First-principles data

Formula, Space group, Method, Result
Ta2Co2GaSb, I-42d, "r²SCAN+rVV10, quasi-harmonic to first order", mean linear thermal expansion at 300 K by r2SCAN 6.3 10⁻⁶/K; mean linear thermal expansion from 300 to 1000 K by r2SCAN 6.7 10⁻⁶/K; mean Grüneisen parameter at 300 K by r2SCAN 1.53; thermal pressure coefficient at 300 K by r2SCAN 3.62 MPa/K
CsYSc4Zr2N8, R-3m, "r²SCAN, quasi-harmonic to first order", mean linear thermal expansion at 300 K by r2SCAN 11.0 10⁻⁶/K; mean linear thermal expansion from 300 to 1000 K by r2SCAN 12.1 10⁻⁶/K; mean Grüneisen parameter at 300 K by r2SCAN 2.18; thermal pressure coefficient at 300 K by r2SCAN 5.33 MPa/K
Ba31O30(OH)Br, P1, "r²SCAN, quasi-harmonic to first order", mean linear thermal expansion at 300 K by r2SCAN 15.4 10⁻⁶/K; mean linear thermal expansion from 300 to 1000 K by r2SCAN 16.0 10⁻⁶/K; mean Grüneisen parameter at 300 K by r2SCAN 1.66; thermal pressure coefficient at 300 K by r2SCAN 2.95 MPa/K
Ba3Y2O6, R-3c, "r²SCAN, quasi-harmonic to first order", mean linear thermal expansion at 300 K by r2SCAN 13.7 10⁻⁶/K; mean linear thermal expansion from 300 to 1000 K by r2SCAN 14.5 10⁻⁶/K; mean Grüneisen parameter at 300 K by r2SCAN 1.57; thermal pressure coefficient at 300 K by r2SCAN 3.17 MPa/K; thermal expansion along a at 300 K by r2SCAN 16.0 10⁻⁶/K; thermal expansion along b at 300 K by r2SCAN 16.0 10⁻⁶/K
PbMn13SeS13, R3, "r²SCAN, quasi-harmonic to first order", mean linear thermal expansion at 300 K by r2SCAN 16.9 10⁻⁶/K; mean linear thermal expansion from 300 to 1000 K by r2SCAN 17.6 10⁻⁶/K; mean Grüneisen parameter at 300 K by r2SCAN 1.82; thermal pressure coefficient at 300 K by r2SCAN 3.89 MPa/K
Ti2GeSi3, Pmma, "r²SCAN, quasi-harmonic to first order", mean linear thermal expansion at 300 K by r2SCAN 10.0 10⁻⁶/K; mean linear thermal expansion from 300 to 1000 K by r2SCAN 11.0 10⁻⁶/K; mean Grüneisen parameter at 300 K by r2SCAN 1.48; thermal pressure coefficient at 300 K by r2SCAN 3.63 MPa/K
Na2PtCuAl4Ge2, I4/mmm, "r²SCAN, quasi-harmonic to first order", mean linear thermal expansion at 300 K by r2SCAN 18.4 10⁻⁶/K; mean Grüneisen parameter at 300 K by r2SCAN 1.40; thermal pressure coefficient at 300 K by r2SCAN 2.99 MPa/K
YZrAs2, R-3m, "r²SCAN, quasi-harmonic to first order", mean linear thermal expansion at 300 K by r2SCAN 9.6 10⁻⁶/K; mean linear thermal expansion from 300 to 1000 K by r2SCAN 10.1 10⁻⁶/K; mean Grüneisen parameter at 300 K by r2SCAN 1.64; thermal pressure coefficient at 300 K by r2SCAN 2.92 MPa/K
Cs3VTe4, Pnma, "r²SCAN+rVV10, quasi-harmonic to first order", mean linear thermal expansion at 300 K by r2SCAN 30.3 10⁻⁶/K; mean Grüneisen parameter at 300 K by r2SCAN 1.35; thermal pressure coefficient at 300 K by r2SCAN 1.23 MPa/K